First-principles data

Q: What does r2SCAN give for a (3 1 0)-oriented surface of Ge3N4 [I-43d, cubic]?
A: The γ_surf is 2.31 J/m².